According to r2SCAN+rVV10, the reaction BCl3 → BCl2* + Cl* (dissociative adsorption) on clean (110) surface of Ta (surface cell area 1.23 nm²) has a TS bond length of the B–Cl bond that is cleaved of 2.11 Å and a lower limit of the transition-state imaginary frequency of 183 cm^-1.